Simulation summary

Within DFT (PBEsol), RbKZnSe (F-43m) (remark: without LO-TO splitting) is found to have a highest optical phonon frequency at Γ of 110 cm^-1.
Within DFT (PBEsol), NbRuGe (P-6m2) (remark: without LO-TO splitting) is found to have a highest optical phonon frequency at Γ of 274 cm^-1.
TaRu$_{4}$NiAl$_{2}$ (R-3m) was studied in SevenNet-l3i5 (machine-learned potential) (remark: without LO-TO splitting), where its highest optical phonon frequency at Γ equals 295 cm^-1.
Within rVV10, AsSeF (P21) (remark: without LO-TO splitting) is found to have a highest optical phonon frequency at Γ of 487 cm^-1.
Mn$_{7}$Co (R-3m) was studied in SevenNet-0 (machine-learned potential) (remark: without LO-TO splitting), where its highest optical phonon frequency at Γ equals 223 cm^-1.
Within EAM (force field), Ti3Mo (Imma) (remark: doubtful: it relaxed to a cell whose proportions differ from the given one's by over 8%; without LO-TO splitting) is found to have a highest optical phonon frequency at Γ of 320 cm^-1.
Nb$_{2}$Mo$_{3}$ (R-3m) was studied in MACE-MPA-0 (machine-learned potential) (remark: without LO-TO splitting), where its highest optical phonon frequency at Γ equals 235 cm^-1.
Sc$_{2}$FeIn$_{4}$Sn$_{2}$ (I4/mmm) was studied in r2SCAN meta-GGA (remark: without LO-TO splitting), where its highest optical phonon frequency at Γ equals 246 cm^-1.
Within MACE-MPA-0 (machine-learned potential), HfVO$_{4}$ (I4$_{1}$md) (remark: without LO-TO splitting) is found to have a highest optical phonon frequency at Γ of 760 cm^-1.
Within SevenNet-0 (machine-learned potential), Ni8Sn3 (C2/m) (remark: without LO-TO splitting) is found to have a highest optical phonon frequency at Γ of 215 cm^-1.
Within HSE06 hybrid DFT, IrGa$_{4}$Al (I4/mcm) (remark: without LO-TO splitting) is found to have a highest optical phonon frequency at Γ of 478 cm^-1.
Within PET-OMAD-S (machine-learned potential), Nb$_{8}$Ga (I4/mmm) (remark: without LO-TO splitting) is found to have a highest optical phonon frequency at Γ of 195 cm^-1.
Within PET-OMat-S (machine-learned potential), Zn$_{2}$SbPO$_{6}$ (Cmcm) (remark: without LO-TO splitting) is found to have a highest optical phonon frequency at Γ of 1100 cm^-1.
Within DFT (PBEsol), CsMg$_{3}$CdSb$_{3}$ (Pmm2) (remark: without LO-TO splitting) is found to have a highest optical phonon frequency at Γ of 261 cm^-1.
BaHTeI (P6$_{3}$mc) was studied in DFT-LDA (remark: doubtful: it relaxed to a cell whose proportions differ from the given one's by over 8%; without LO-TO splitting), where its highest optical phonon frequency at Γ equals 1988 cm^-1.
arsenic(III) chloride (AsCl$_{3}$) (R-3) was studied in r2SCAN+D3(BJ) (remark: without LO-TO splitting), where its highest optical phonon frequency at Γ equals 394 cm^-1.